Calculated properties

gas-phase release of a singly charged oxygen cation from SO₂Cl₂⁺ to form SOCl₂ / ωB97M-V//ωB97X-D3(BJ) (remark: not checked against measurements) / energy change on dissociation at 0 K 5.93 eV
β-Si₃N₄, Se(N) center, N site type: 3 × Si at mean 1.73 Å, spin polarization 1 μB at q = +2 and 0 μB at q = +1, metastable minimum used for q = +1 / HSE06 hybrid DFT (remark: such values missed their lab check) / Franck–Condon relaxation energy in charge state +2 after a vertical transition from charge state +1 0.70 eV / HR factor, q = +2, starting at the q = +1 geometry 11 / effective phonon energy at charge +2, +2/+1 configuration coordinate 55 meV / Franck–Condon relaxation energy in charge state +1 after a vertical transition from charge state +2 0.83 eV / HR factor, q = +1, starting at the q = +2 geometry 12 / effective phonon energy at charge +1, +2/+1 configuration coordinate 59 meV
HCHO adsorbed on Ni/Si-terminated NiSi(010) (axes b < a < c) / detailed balance with unit sticking on RPBE//rev-vdW-DF2 (remark: the same calculation in rev-vdW-DF2 missed its lab check on binding energies) / log10(k_des/s⁻¹) at 200 °C 0.1 / log10(k_des/s⁻¹) at 300 °C 3.1 / log10(k_des/s⁻¹) at 400 °C 5.1
amorphous InGaZnO4 of low density (5.24 g/cm³), 96 O atoms, defect-free, quenched sample 7 / HSE06 on r²SCAN geometries (remark: such values missed their lab check; a learned potential made the glass) / mean absolute C_Q(¹⁷O) (all sites) 4.38 MHz / magnitude of the ¹⁷O quadrupole coupling constant C_Q averaged over the 67 atoms with 3 metal nearest neighbors 5.09 MHz / magnitude of the ¹⁷O quadrupole coupling constant C_Q averaged over the 29 atoms with 4 metal nearest neighbors 2.75 MHz
isolated neutral Mg–Y atom pair, pair energy minus the sum of the isolated-atom energies, lowest state found / scalar-relativistic CCSD(T) (remark: not checked against measurements) / pair interaction energy at an interatomic distance of 0.25 Å 5517.9 eV / pair interaction energy at an interatomic distance of 0.3 Å 3597.0 eV / pair interaction energy at an interatomic distance of 0.35 Å 2459.0 eV / pair interaction energy at an interatomic distance of 0.4 Å 1756.8 eV / pair interaction energy at an interatomic distance of 0.45 Å 1299.5 eV / pair interaction energy at an interatomic distance of 0.5 Å 976.3 eV
O interstitial in an amorphous Ga-Zn mixed oxide (Ga:Zn = 1:1 by moles of metal), at a site where it rests at charge 0 as a peroxide ion, with O bonded to Ga at 1.94 Å, Zn at 2.05 Å, Zn at 2.06 Å, and O bonded to Zn at 1.95 Å, Zn at 2.33 Å, Zn at 2.41 Å / HSE06 hybrid DFT (remark: a learned potential made the glass; not checked against measurements, and a related check on crystals missed; the RPA puts such levels lower in energy; one site in one model) / transition level (0/2-) below E_c 1.31 eV
perovskite SrTiO₃ supercell of 4 formula units with 1 Ti replaced by Mg and another 2 by Nb, most favorable arrangement found, cell and ions relaxed, space group P1, pseudo-cubic axes with a ≤ b ≤ c, monodomain fixed-strain response at 0 K / DFT (PBEsol) (remark: the same calculation in r2SCAN+rVV10 missed its lab check; a very soft mode makes the permittivity uncertain along one axis; functionals disagree on how polar it is; the cell is polar, so this may be a frozen ferroelectric's response; omits the quantum motion that keeps real SrTiO3 non-polar) / orientationally averaged static dielectric constant 205 / static relative permittivity along the a axis 477 / total (electronic + ionic) dielectric constant along b 78.3 / static dielectric constant along c 59.2
alpha-quartz SiO₂ in P3₂21, Hf(Si)–Hᵢ, charge +1, C1 symmetry, atom: the defect's H, with 1 O as neighbours / r2SCAN meta-GGA (remark: further local modes may be missing) / H···A distance (A = nearest acceptor faced by O–H, here O) 1.92 Å / donor–acceptor distance d(O···O) for the closest acceptor faced by O–H 2.91 Å / donor–hydrogen–acceptor angle for O–H and the nearest acceptor it faces (O) 173 °